1. fluorinated m-HfO<sub>2</sub>(-111) (18.3 F/nm²) with adsorbed B<sub>2</sub>H<sub>6</sub>, undissociated, 0.76 molecules/nm²: HSE06-D3//r²SCAN+rVV10 (remark: not checked against measurements; the surface is metastable, as it has a lower form) adsorption energy, defined as E(adsorbate/surface) − E(surface) − E(free adsorbate) -0.41 eV
2. Rh2Si-terminated MnP-type RhSi(101) / 7 atomic planes of N-terminated rock-salt TiN(111) / Rh2Si-terminated MnP-type RhSi(101) junction, layers given from bottom to top, coincidence supercell of 4:14:4 surface cells, strain ≤ 3.8%, close-packed directions rotated by 8° then 8° from one crystal to the next, both leads in the same orientation: LAK + Landauer transport (remark: the same calculation in r2SCAN missed its lab check on sharp joins of pure metals; an idealized interface; may not be converged; a lower structure may exist) areal resistance 11.3 fΩ m², ⟨R⟩, average electron reflection probability 69.5 %, Landauer–Büttiker conductance per unit area 0.06178 ×10¹⁵ S/m²
3. amorphous In-Zn-O with In:Zn = 1:1, In atom (neighbours O at 2.04, 2.09, 2.31 and 2.37 Å; H at 1.70 Å; nearest metal Zn at 3.14 Å; 1.7 Å from the defect) at an O vacancy holding one H (charge -1; as H on metal; the missing O was bonded to 4 In; nearest metals In at 1.9 Å, In at 2.1 Å, In at 2.3 Å, In at 2.6 Å and Zn at 3.1 Å): DFT (r2SCAN) (remark: such values missed their lab check, which had only other elements; a learned potential made the glass; it may ionize in a larger cell; metals trap two of the electrons, and in HSE06 such forms are almost never as stable as charge +1) C_Q (e²qQ/h) of ¹¹⁵In -495 MHz, EFG asymmetry parameter η 0.32
4. amorphous In-Ga-O with In:Ga = 1:1, O vacancy (charge +1; the missing O was bonded to 1 In and 2 Ga; nearest metals Ga at 1.7 Å, In at 1.9 Å, Ga at 2.5 Å, Ga at 3.3 Å and In at 3.4 Å): hybrid DFT (HSE06) (remark: not checked against measurements; a learned potential made the glass) energy relative to the average of the states with one more and one fewer electron (positive means this form is never stable) 1.66 eV
5. gaseous MoMeF5, name: pentafluoro(methyl)molybdenum: ωB97X-D3(BJ) Mo-C internuclear distance 2.110 Å, shortest central atom–ligand distance d(Mo–F) 1.833 Å, longest centre–ligand distance r<sub>max</sub>(Mo–F) 1.839 Å, min ∠C-Mo-F 75 °, largest C–Mo–F bond angle 129 °, minimum bond angle θ(F–Mo–F) 80 °
6. amorphous InGaZnO4, O atom (bonded to 1 In, 1 Ga and 1 Zn; 3.46 Å from the defect) at an O vacancy (charge 0; the missing O was bonded to 2 Ga and 1 Zn; nearest metals Ga at 1.6 Å, Zn at 1.6 Å, Ga at 1.7 Å, Zn at 3.1 Å and In at 3.3 Å): HSE06 on r²SCAN geometries (remark: such values missed their lab check; a learned potential made the glass) C_Q(¹⁷O) 4.30 MHz
7. periodic bulk crystal of SrF<sub>2</sub> [Fm-3m], etch reaction SrF2(s) + 2 Hacac(g) → Sr(acac)2(g) + 2 HF(g): HSE06-D3(BJ)//r²SCAN+rVV10 (remark: only r2SCAN+rVV10 has a lab check's verdict) overall ΔE per removed atom 3.50 eV
8. a free-standing (110) film of 8 cation layers cut from polar orthorhombic (Pca21) Hf0.5Zr0.5O2, polar axis c, Hf and Zr in alternate planes, with 1 × (O replaced by NH) on each face per 37 Å² cell: LDA on r²SCAN+rVV10 geometries (remark: not checked against measurements; sensitive to the arrangement of H) abs(E<sub>vac</sub>(top face) − E<sub>vac</sub>(bottom face)) 0.01 eV
9. electron-attachment-induced fragmentation of vapor-phase TeBr<sub>3</sub> into TeBr<sub>2</sub>⁻ and neutral Br: ωB97M-V//ωB97X-D3(BJ) (remark: not checked against measurements) 0 K thermochemical limit for the reaction -1.76 eV
10. isolated Ne⁰–Sc⁰ atom pair, lowest-energy state found, zero impact parameter, as a function of c.m. collision energy: scalar-relativistic r²SCAN (remark: not checked against measurements) distance of closest approach at 1000 eV 0.3943 Å, distance of closest approach at 3000 eV 0.2409 Å
11. [In(H<sub>3</sub>SiO<sub>4</sub>)<sub>2</sub>(H<sub>2</sub>O)<sub>4</sub>]⁺ in aqueous solution, octahedral, singlet, ligand bound by 2 O, protonated at O ×6; ligand, in any protonation state: silicate: B3LYP-D4/C-PCM with no outer waters largest harmonic wavenumber 3816 cm⁻¹
12. V_O near the SiO<sub>2</sub>/4H-SiC interface, polar (0001) and (000-1) faces, 0.9 Å into the amorphous SiO2 from interface 1, the Si face, (0001), of 4H-SiC against SiO2, total charge 0, reaction: Si-Si + H2O → Si-OH + H-Si: DFT (r2SCAN) (remark: one path at one site in one model; the bonds that change differ from those named; an end point may not be fully relaxed; more than one step, with one saddle converged; not checked against measurements) ΔE<sub>TS</sub> vs. neutral site + H<sub>2</sub>O(g) 1.57 eV
13. first transition state in the aqueous cleavage of the Si-N bond of Si(OH)3-NH2 (a cluster model of silicon nitride) by water, 6 further explicit waters, in pure water, associative path; at this point: Si-O forms: ωB97M-V/SMD//B3LYP-D4 Wiberg bond index of the Si–N bond to the leaving group 0.46, IAO-derived charge of the silicon center 1.84 e, partial charge on the leaving nitrogen from intrinsic atomic orbital analysis -0.77 e, forming-bond Si–O Wiberg index 0.24
14. cubic Y2O3 [Ia-3], vanadium (V, which isn't a vacancy) on Y's site, on the 24d site with 6 O neighbours at a mean 2.28 Å: hybrid DFT (HSE06) (remark: this charge state isn't settled) closest vanadium–oxygen distance, charge state +3 1.73 Å, vanadium displacement from the lattice site in the +3 charge state 0.23 Å
15. CH<sub>3</sub>Cl* dissociation to CH<sub>3</sub>* + Cl* over ε-TaN(10-11) with N termination: rev-vdW-DF2 (remark: this method missed its lab check) E<sub>a</sub> from the adsorbed reactant 0.24 eV, apparent activation energy relative to the gas-phase reactant -0.89 eV
16. Gd,Ti-codoped polar orthorhombic (Pca2_1) Hf<sub>0.5</sub>Zr<sub>0.5</sub>O<sub>2</sub> with Gd on 6.25% and Ti on 3.12% of the cation sites and compensating vacancies on 1.56% of the O sites, stress-free, single Zr<sub>15</sub>Hf<sub>14</sub>Gd<sub>2</sub>TiO<sub>63</sub> special quasirandom structure, lowest-barrier path found without constraints for polarization reversal in 32 formula units: DFT (r2SCAN) (remark: not checked against measurements) ferroelectric switching barrier 23.9 meV per formula unit